Computed values

At the LDA level, the (001) surface plane of tetragonal HfFeGe in #129 (18.7 Å film) shows a work function of 3.70 eV.
At the r2SCAN+SOC level, La3Al2Ga2 in Immm shows an average DOS within approximately ±0.4 eV of the Fermi level of 0.787 states/eV per atom and a ΔE_mix vs. Immm La3Ga4 and Immm La3Al4 of 0.938 meV per atom.
At the r2SCAN level, the (100) surface plane of tetragonal NiCu2Si in #119 (9.0 Å film) shows a work function of 4.69 eV.
According to GW (G0W0@r2SCAN), TiNiGe half-Heusler has a computed lowest direct band-gap energy E_dir of 1.938 eV.
At the PET-OMAD-S (machine-learned potential) level, rhombohedral La2PtSe in #166 shows a K_0 of 72 GPa.
According to PBEsol, a (0001) film of Ca (about 13 Å thick, with La for the outermost Ca) has an average DOS within approximately ±0.2 eV of the Fermi level of 2.478 states/eV per atom.
According to r2SCAN, the neutral v_{Ni} defect in tetragonal Fe2Co5Ni in #139 (32-atom cell, from the pure elements) has an energy of formation of 1.84 eV.
At the HSE06 level, tetragonal SiS2 shows a computed max. energy gap near E_F of 4.277 eV and a computed E_gap (HOMO-LUMO) of 4.277 eV.